{"compound": "O3 Sc1 V1", "space_group": "Ibca", "method": "r²SCAN+U", "K_0 [GPa]": 195}
{"compound": "Pb7CuTi8O24", "space_group": "P4mm", "method": "r²SCAN", "K_0 [GPa]": 71}
{"compound": "MgZn2S3", "space_group": "Cc", "method": "r²SCAN", "K_0 [GPa]": 72}
{"compound": "Cr1 Na4 O5", "space_group": "P-1", "method": "r²SCAN+U", "K_0 [GPa]": 20}
{"compound": "Br9 Cs2 K1 Sb2", "space_group": "P-3m1", "method": "r²SCAN+rVV10", "K_0 [GPa]": 16}
{"compound": "Cu1 Ni2 Ti1", "space_group": "Pmmn", "method": "r²SCAN+rVV10", "K_0 [GPa]": 200}
{"compound": "N1 O2 Zr5", "space_group": "C2/c", "method": "r²SCAN", "K_0 [GPa]": 183}
{"compound": "Ir1 Ni3 Si4", "space_group": "P21/m", "method": "r²SCAN", "K_0 [GPa]": 192}